Relaxed structures from a DFT study of interstitial Zr at the 90° Shockley partial in Si (Fd-3m)

They can include metastable forms and reference structures, such as a clean host or a free molecule. Learned potentials proposed many of the starting structures, and made any amorphous part.

The defect in the dipole's cell (Si576Zr, charge +2), relaxed in r2SCAN:
577
Lattice="18.8602 -18.9094 0.0129 21.0645 18.9094 -0.0214 0 0 15.3992" pbc="T T T"
Si 19.662 -16.148 0.036
Si 21.846 -15.344 0.028
Si 15.076 -12.987 0.025
Si 21.745 -12.988 0.018
Si 17.299 -12.196 0.023
Si 23.929 -12.16 0.014
Si 10.547 -9.852 0.022
Si 17.263 -9.832 0.016
Si 23.9 -9.819 0.008
Si 19.489 -9.05 0.013
Si 19.515 -6.69 0.011
Si 8.257 -5.882 0.013
Si 15.068 -5.893 0.007
Si 21.743 -5.902 0.005
Si 28.338 -5.939 0.015
Si 28.379 -3.593 0.024
Si 8.185 -3.509 0.002
Si 15.165 -3.527 0.004
Si 21.843 -3.544 0.004
Si 3.684 -2.76 0.026
Si 17.437 -2.754 0.003
Si 17.734 -0.404 0.011
Si 36.733 -0.417 -0.008
Si 34.524 0.39 0.022
Si 34.02 2.715 0.035
Si 7.343 2.789 0.004
Si 20.251 2.753 0.004
Si 13.745 2.895 0.015
Si 22.499 3.548 0.004
Si 15.954 3.607 0.004
Si 36.234 3.561 0.018
Si 29.359 5.844 0.015
Si 16.015 5.942 0.004
Si 22.61 5.906 0.003
Si 18.222 6.718 -0.001
Si 24.853 6.682 0.007
Si 31.603 6.657 0.017
Si 24.888 9.048 0.005
Si 18.243 9.066 0
Si 13.848 9.821 0.017
Si 20.454 9.848 0
Si 27.123 9.83 0.014
Si 13.827 12.154 0.046
Si 20.423 12.201 0.002
Si 27.101 12.206 0.003
Si 16.019 12.94 -0.01
Si 22.631 12.992 0
Si 22.541 15.35 0.002
Si 18.11 16.128 0.001
Si 30.598 -2.874 0.135
Si 3.367 -0.4 0.095
Si 1.11 0.4 0.057
Si 7.631 0.426 0.077
Si 29.306 3.444 0.058
Si 13.35 0.613 0.262
Si 31.152 -0.652 0.701
Si 11.137 0.615 1.256
Si 33.34 -0.612 1.741
Si 11.719 -3.422 1.808
Si 10.58 2.866 1.76
Si 18.427 -12.986 1.944
Si 25.026 -12.961 1.924
Si 13.899 -12.247 1.947
Si 20.634 -12.196 1.94
Si 13.893 -9.856 1.935
Si 20.597 -9.841 1.934
Si 27.185 -9.823 1.904
Si 16.133 -9.058 1.942
Si 29.403 -9.103 1.92
Si 9.427 -9.035 1.948
Si 22.805 -9.043 1.933
Si 29.396 -6.784 1.925
Si 16.164 -6.682 1.942
Si 22.828 -6.693 1.929
Si 9.434 -6.632 1.934
Si 18.411 -5.905 1.937
Si 25.044 -5.914 1.92
Si 11.686 -5.821 1.872
Si 25.129 -3.562 1.919
Si 18.512 -3.542 1.938
Si 33.749 -2.904 1.938
Si 27.345 -2.792 1.945
Si 14.056 -2.699 1.909
Si 20.762 -2.75 1.925
Si 21.038 -0.398 1.91
Si 27.58 -0.434 1.866
Si 23.308 0.393 1.861
Si 37.72 0.404 1.938
Si 23.611 2.741 1.914
Si 4.085 2.759 1.942
Si 16.965 2.759 1.935
Si 32.729 3.4 1.94
Si 25.903 3.496 1.916
Si 6.234 3.607 1.909
Si 19.189 3.554 1.933
Si 12.714 3.729 1.92
Si 32.722 5.812 1.932
Si 19.291 5.91 1.929
Si 25.982 5.871 1.919
Si 12.735 6.035 1.927
Si 14.95 6.737 1.929
Si 21.517 6.7 1.929
Si 8.344 6.764 1.861
Si 28.265 9.034 1.936
Si 14.954 9.063 1.937
Si 21.551 9.059 1.929
Si 23.777 9.846 1.929
Si 17.15 9.85 1.928
Si 17.116 12.193 1.931
Si 23.754 12.21 1.929
Si 19.309 12.986 1.926
Si 25.978 13.006 1.931
Si 19.214 15.336 1.927
Si 21.399 16.141 1.924
Si 21.09 18.499 1.94
Si 16.331 -16.146 1.953
Si 18.532 -15.341 1.951
Si 31.59 -6.027 2.007
Si 4.835 -3.537 1.956
Si 7.058 -2.708 1.962
Si 14.53 -0.371 2.009
Si 4.487 0.413 2.016
Si 16.747 0.404 1.96
Si 30.384 2.645 2.02
Si 28.242 6.633 1.958
Si 31.577 -3.703 2.071
Si 6.798 -0.341 2.115
Si 29.768 0.346 2.273
Si 11.235 -0.342 3.463
Si 34.262 0.342 3.728
Si 9.472 3.68 3.695
Si 26.085 -9.076 3.835
Si 26.084 -6.75 3.843
Si 12.792 -6.627 3.827
Si 28.298 -6.053 3.843
Si 28.319 -3.748 3.846
Si 21.837 -3.551 3.845
Si 24.061 -2.761 3.837
Si 10.659 -2.649 3.756
Si 24.284 -0.408 3.819
Si 36.57 -0.42 3.803
Si 26.501 0.368 3.77
Si 33.995 2.706 3.83
Si 13.685 2.783 3.827
Si 22.521 3.542 3.844
Si 36.216 3.539 3.842
Si 22.625 5.905 3.847
Si 9.451 6.004 3.762
Si 24.872 6.684 3.845
Si 11.643 6.768 3.848
Si 24.908 9.059 3.847
Si 18.105 16.143 3.847
Si 19.652 -16.147 3.875
Si 21.837 -15.343 3.874
Si 15.069 -13.006 3.863
Si 21.735 -12.993 3.865
Si 17.292 -12.209 3.865
Si 23.927 -12.197 3.858
Si 10.547 -9.863 3.867
Si 23.887 -9.855 3.854
Si 17.263 -9.845 3.861
Si 19.488 -9.059 3.858
Si 12.776 -9.026 3.851
Si 19.516 -6.7 3.855
Si 15.053 -5.867 3.865
Si 21.74 -5.906 3.851
Si 8.322 -5.806 3.87
Si 34.813 -3.612 3.892
Si 15.126 -3.49 3.87
Si 8.312 -3.39 3.859
Si 3.654 -2.768 3.871
Si 17.419 -2.74 3.865
Si 3.333 -0.408 3.881
Si 17.722 -0.391 3.921
Si 1.097 0.403 3.866
Si 13.432 0.426 3.901
Si 19.994 0.4 3.871
Si 26.977 2.695 3.87
Si 20.269 2.752 3.853
Si 7.3 2.89 3.859
Si 15.901 3.556 3.855
Si 29.354 5.828 3.908
Si 15.991 5.908 3.856
Si 31.604 6.645 3.861
Si 18.203 6.697 3.854
Si 18.231 9.05 3.855
Si 11.636 9.087 3.852
Si 13.855 9.806 3.868
Si 20.441 9.841 3.854
Si 27.148 9.856 3.857
Si 13.842 12.126 3.895
Si 20.409 12.196 3.854
Si 27.147 12.25 3.85
Si 16.015 12.956 3.865
Si 22.617 12.985 3.851
Si 22.517 15.341 3.85
Si 30.454 -2.888 3.99
Si 29.308 3.432 3.959
Si 7.709 0.601 4.128
Si 29.884 -0.637 4.442
Si 9.912 0.606 5.127
Si 27.696 -0.63 5.501
Si 10.448 2.851 5.629
Si 11.71 -3.434 5.741
Si 27.276 -2.909 5.743
Si 33.404 -0.427 5.743
Si 37.675 0.393 5.735
Si 8.357 6.742 5.712
Si 16.308 -16.155 5.788
Si 18.515 -15.354 5.797
Si 18.415 -12.996 5.793
Si 25.023 -12.948 5.796
Si 13.944 -12.199 5.786
Si 20.624 -12.208 5.79
Si 20.585 -9.853 5.786
Si 13.917 -9.825 5.773
Si 27.19 -9.836 5.755
Si 9.43 -9.052 5.797
Si 22.792 -9.063 5.778
Si 29.395 -9.075 5.787
Si 16.152 -9.044 5.783
Si 29.388 -6.755 5.79
Si 16.179 -6.677 5.779
Si 22.808 -6.717 5.777
Si 9.435 -6.648 5.792
Si 25.017 -5.951 5.767
Si 31.596 -6.023 5.821
Si 18.424 -5.904 5.78
Si 11.681 -5.832 5.767
Si 4.821 -3.553 5.783
Si 25.07 -3.615 5.763
Si 18.528 -3.545 5.778
Si 20.778 -2.75 5.775
Si 33.688 -2.788 5.788
Si 7.029 -2.71 5.774
Si 14.017 -2.694 5.819
Si 21.062 -0.401 5.79
Si 4.324 0.407 5.826
Si 16.588 0.409 5.844
Si 23.302 0.403 5.77
Si 30.64 2.682 5.846
Si 4.084 2.77 5.785
Si 16.952 2.751 5.782
Si 23.598 2.752 5.779
Si 19.186 3.543 5.774
Si 25.873 3.526 5.777
Si 32.859 3.524 5.775
Si 6.24 3.628 5.801
Si 12.66 3.584 5.754
Si 12.703 5.929 5.76
Si 19.291 5.903 5.775
Si 25.97 5.892 5.78
Si 32.787 5.891 5.777
Si 14.914 6.697 5.781
Si 21.519 6.69 5.772
Si 28.226 6.66 5.807
Si 14.934 9.036 5.795
Si 21.552 9.05 5.773
Si 28.259 9.047 5.79
Si 17.136 9.832 5.782
Si 23.777 9.834 5.773
Si 17.108 12.179 5.788
Si 23.75 12.199 5.77
Si 19.299 12.991 5.777
Si 25.971 12.992 5.772
Si 19.208 15.347 5.777
Si 21.398 16.146 5.776
Si 21.09 18.507 5.763
Si 31.573 -3.707 5.854
Si 6.531 -0.376 5.886
Si 14.265 -0.333 5.947
Si 31.197 0.372 6.041
Si 9.816 -0.374 7.311
Si 26.786 0.322 7.522
Si 10.408 -2.682 7.598
Si 24.453 -0.417 7.637
Si 9.466 3.675 7.587
Si 9.442 5.997 7.639
Si 19.652 -16.151 7.718
Si 21.837 -15.348 7.722
Si 15.079 -12.985 7.716
Si 21.739 -12.993 7.714
Si 17.301 -12.194 7.719
Si 23.923 -12.168 7.712
Si 10.553 -9.869 7.727
Si 17.264 -9.831 7.714
Si 23.89 -9.829 7.706
Si 12.787 -9.052 7.702
Si 26.096 -9.057 7.681
Si 19.49 -9.049 7.711
Si 12.814 -6.666 7.678
Si 19.516 -6.689 7.71
Si 26.104 -6.723 7.692
Si 28.311 -5.973 7.711
Si 8.258 -5.883 7.712
Si 15.069 -5.895 7.706
Si 21.744 -5.902 7.705
Si 28.328 -3.641 7.7
Si 34.773 -3.584 7.713
Si 8.186 -3.51 7.701
Si 15.166 -3.529 7.704
Si 21.846 -3.543 7.704
Si 3.683 -2.759 7.722
Si 17.44 -2.755 7.703
Si 24.082 -2.757 7.691
Si 17.737 -0.405 7.712
Si 36.679 -0.416 7.691
Si 1.095 0.397 7.733
Si 19.976 0.401 7.693
Si 34.458 0.379 7.657
Si 27.023 2.682 7.664
Si 34.041 2.711 7.684
Si 7.342 2.789 7.703
Si 20.254 2.75 7.703
Si 13.744 2.895 7.715
Si 29.336 3.427 7.7
Si 22.503 3.546 7.7
Si 15.953 3.607 7.704
Si 36.242 3.566 7.699
Si 29.367 5.83 7.723
Si 16.014 5.942 7.706
Si 22.612 5.904 7.701
Si 31.616 6.631 7.708
Si 11.646 6.739 7.68
Si 18.222 6.716 7.701
Si 24.855 6.68 7.703
Si 24.889 9.047 7.703
Si 11.641 9.061 7.685
Si 18.243 9.063 7.704
Si 13.845 9.825 7.719
Si 27.124 9.829 7.712
Si 20.452 9.85 7.698
Si 13.82 12.159 7.746
Si 20.421 12.205 7.696
Si 27.102 12.205 7.702
Si 16 12.977 7.704
Si 22.63 12.994 7.697
Si 22.54 15.352 7.695
Si 18.089 16.136 7.699
Si 30.528 -2.938 7.786
Si 3.358 -0.4 7.784
Si 7.632 0.427 7.774
Si 13.348 0.613 7.962
Si 31.025 -0.696 8.13
Si 11.136 0.616 8.955
Si 33.072 -0.479 9.337
Si 11.719 -3.423 9.507
Si 10.58 2.867 9.46
Si 16.355 -16.148 9.622
Si 18.55 -15.337 9.647
Si 18.432 -12.981 9.64
Si 25.026 -12.961 9.623
Si 13.908 -12.256 9.644
Si 20.639 -12.194 9.638
Si 13.893 -9.86 9.636
Si 20.598 -9.839 9.633
Si 27.184 -9.823 9.603
Si 16.135 -9.061 9.642
Si 29.403 -9.1 9.621
Si 9.428 -9.038 9.644
Si 22.806 -9.044 9.633
Si 29.393 -6.78 9.624
Si 16.164 -6.684 9.642
Si 22.827 -6.694 9.63
Si 9.434 -6.633 9.632
Si 18.412 -5.906 9.637
Si 25.044 -5.919 9.62
Si 11.686 -5.823 9.571
Si 25.125 -3.566 9.621
Si 18.514 -3.542 9.638
Si 20.766 -2.751 9.626
Si 27.348 -2.816 9.642
Si 33.682 -2.766 9.629
Si 14.056 -2.7 9.608
Si 27.571 -0.454 9.592
Si 21.044 -0.4 9.611
Si 23.318 0.39 9.558
Si 37.739 0.406 9.597
Si 23.611 2.739 9.612
Si 4.081 2.759 9.637
Si 16.964 2.757 9.634
Si 32.784 3.364 9.618
Si 25.902 3.494 9.603
Si 6.232 3.607 9.607
Si 19.189 3.551 9.63
Si 12.713 3.731 9.62
Si 19.292 5.906 9.626
Si 25.979 5.87 9.617
Si 12.734 6.038 9.627
Si 28.239 6.634 9.649
Si 14.948 6.741 9.631
Si 21.516 6.7 9.625
Si 8.344 6.765 9.561
Si 28.264 9.034 9.635
Si 14.951 9.068 9.639
Si 21.552 9.06 9.625
Si 23.776 9.847 9.625
Si 17.147 9.856 9.626
Si 17.111 12.201 9.623
Si 23.755 12.211 9.625
Si 19.308 12.985 9.621
Si 25.978 13.008 9.628
Si 19.219 15.335 9.608
Si 21.404 16.139 9.618
Si 21.105 18.498 9.629
Si 31.585 -6.008 9.704
Si 31.556 -3.681 9.74
Si 4.835 -3.535 9.652
Si 7.058 -2.707 9.659
Si 14.528 -0.372 9.708
Si 4.484 0.413 9.706
Si 16.745 0.403 9.658
Si 30.35 2.647 9.72
Si 32.727 5.8 9.651
Si 6.796 -0.34 9.81
Si 29.816 0.264 9.885
Si 11.234 -0.342 11.162
Zr 32.091 1.079 11.44
Si 9.471 3.682 11.395
Si 26.088 -9.075 11.536
Si 26.085 -6.748 11.546
Si 12.79 -6.628 11.527
Si 28.302 -6.055 11.548
Si 21.84 -3.55 11.549
Si 34.795 -3.572 11.539
Si 24.067 -2.763 11.543
Si 10.659 -2.648 11.455
Si 24.282 -0.41 11.524
Si 36.732 -0.449 11.52
Si 26.501 0.373 11.481
Si 13.685 2.783 11.525
Si 22.516 3.544 11.539
Si 22.622 5.907 11.544
Si 9.452 6.007 11.463
Si 18.204 6.695 11.549
Si 24.868 6.687 11.54
Si 11.644 6.773 11.549
Si 18.232 9.046 11.547
Si 24.906 9.062 11.544
Si 20.413 12.195 11.548
Si 27.145 12.253 11.548
Si 16.01 12.982 11.546
Si 22.62 12.984 11.548
Si 22.523 15.34 11.545
Si 18.121 16.106 11.545
Si 19.659 -16.146 11.576
Si 21.843 -15.341 11.574
Si 15.086 -12.981 11.568
Si 21.739 -12.991 11.565
Si 17.312 -12.199 11.568
Si 23.93 -12.195 11.558
Si 10.544 -9.859 11.566
Si 23.889 -9.852 11.554
Si 17.268 -9.837 11.563
Si 19.494 -9.055 11.559
Si 12.775 -9.029 11.55
Si 19.519 -6.697 11.556
Si 15.052 -5.868 11.565
Si 21.743 -5.904 11.554
Si 8.321 -5.803 11.566
Si 28.314 -3.75 11.556
Si 15.124 -3.491 11.569
Si 8.311 -3.388 11.557
Si 3.658 -2.767 11.568
Si 17.418 -2.742 11.564
Si 3.342 -0.407 11.577
Si 17.718 -0.392 11.618
Si 34.504 0.323 11.569
Si 1.111 0.405 11.557
Si 13.431 0.426 11.6
Si 19.989 0.4 11.566
Si 26.947 2.699 11.572
Si 20.266 2.751 11.55
Si 34.128 2.809 11.603
Si 7.298 2.892 11.558
Si 15.901 3.556 11.554
Si 36.347 3.569 11.553
Si 29.344 5.839 11.605
Si 15.991 5.908 11.554
Si 31.595 6.645 11.562
Si 11.638 9.093 11.553
Si 13.855 9.821 11.569
Si 20.442 9.839 11.55
Si 27.145 9.861 11.553
Si 13.839 12.146 11.592
Si 30.459 -2.91 11.69
Si 29.273 3.432 11.663
Si 7.706 0.602 11.826
Si 29.895 -0.672 12.191
Si 9.909 0.606 12.826
Si 27.683 -0.605 13.231
Si 10.448 2.851 13.328
Si 11.708 -3.433 13.44
Si 8.36 6.747 13.413
Si 16.346 -16.155 13.529
Si 18.545 -15.345 13.508
Si 18.426 -12.989 13.5
Si 25.026 -12.944 13.497
Si 13.943 -12.205 13.494
Si 20.634 -12.201 13.493
Si 13.913 -9.827 13.474
Si 20.591 -9.846 13.488
Si 27.195 -9.829 13.457
Si 22.799 -9.056 13.479
Si 29.402 -9.067 13.489
Si 9.425 -9.043 13.494
Si 16.151 -9.046 13.485
Si 16.177 -6.679 13.479
Si 22.815 -6.71 13.479
Si 29.399 -6.743 13.495
Si 9.432 -6.642 13.488
Si 31.605 -6.001 13.529
Si 18.422 -5.905 13.48
Si 25.028 -5.941 13.471
Si 11.679 -5.83 13.465
Si 4.82 -3.552 13.484
Si 25.085 -3.604 13.472
Si 18.525 -3.546 13.477
Si 27.301 -2.896 13.462
Si 20.774 -2.75 13.475
Si 33.728 -2.801 13.478
Si 7.028 -2.709 13.474
Si 14.016 -2.694 13.517
Si 21.05 -0.4 13.486
Si 33.506 -0.439 13.538
Si 4.323 0.408 13.529
Si 16.587 0.409 13.542
Si 23.285 0.406 13.466
Si 37.755 0.403 13.465
Si 4.086 2.772 13.488
Si 16.952 2.751 13.48
Si 23.583 2.755 13.477
Si 19.185 3.544 13.473
Si 25.852 3.537 13.479
Si 32.85 3.533 13.504
Si 6.242 3.63 13.502
Si 12.66 3.584 13.452
Si 12.704 5.929 13.458
Si 19.29 5.903 13.473
Si 25.96 5.9 13.477
Si 32.769 5.913 13.484
Si 14.915 6.698 13.479
Si 21.518 6.691 13.471
Si 28.216 6.668 13.506
Si 14.935 9.038 13.49
Si 21.552 9.051 13.472
Si 28.254 9.054 13.485
Si 17.138 9.83 13.47
Si 23.777 9.835 13.472
Si 17.113 12.176 13.463
Si 23.75 12.199 13.47
Si 19.307 12.979 13.476
Si 25.971 12.993 13.472
Si 19.224 15.333 13.481
Si 21.411 16.141 13.475
Si 21.145 18.507 13.473
Si 31.591 -3.673 13.575
Si 6.531 -0.375 13.586
Si 14.264 -0.333 13.645
Si 30.599 2.703 13.573
Si 31.23 0.348 13.92
Si 9.815 -0.374 15.011
Si 26.745 0.339 15.237
Si 10.408 -2.681 15.298
Si 24.428 -0.413 15.33
Si 9.467 3.674 15.287
Si 9.443 5.996 15.339
Si 12.785 -9.048 15.402
Si 26.107 -9.04 15.382
Si 12.813 -6.662 15.377
Si 26.124 -6.7 15.395
Si 34.814 -3.634 15.393
Si 24.078 -2.755 15.393
Si 19.97 0.403 15.392
Si 27.002 2.696 15.36
Si 11.647 6.737 15.379
Si 11.643 9.058 15.385
